DFT results

Crystal  Symmetry  Functional  Result
Fr5O6At  C2/m  r2SCAN+rVV10  calculated minimum direct energy gap 1.29 eV; calculated band gap including spin-orbit coupling 1.32 eV; calculated minimum direct band gap with spin-orbit coupling 1.32 eV
monoclinic CsRb3Mg2Sn2  Pm, #6  r2SCAN shifted to the HSE06 gap  refractive index extrapolated to infinite wavelength 3.21; electronic part of the relative permittivity (ε_el) 10.3; refractive index n (λ = 589 nm) 3.35; birefringence in the long-wavelength limit 0.602; Δn at 589 nm 1.537; photon energy at which the direct absorption coefficient reaches 1 μm⁻¹ 0.88 eV
trigonal RbCaScCl6  P-31c, #163  r2SCAN+rVV10  atomic volume 31 A^3/atom
hexagonal CaMg3Ag2  P6/mmm, #191  r²SCAN  V_zz at the Ca nucleus 0.96 ×10²¹ V/m²; calcium electric field gradient (EFG) asymmetry parameter 0.00; absolute value of the nuclear quadrupole coupling constant of calcium 0.949 MHz; highest zero-field quadrupole resonance frequency of the Ca nuclei 0.203 MHz; V_zz at the Mg nucleus 1.60 ×10²¹ V/m²; magnesium electric field gradient (EFG) asymmetry parameter 0.23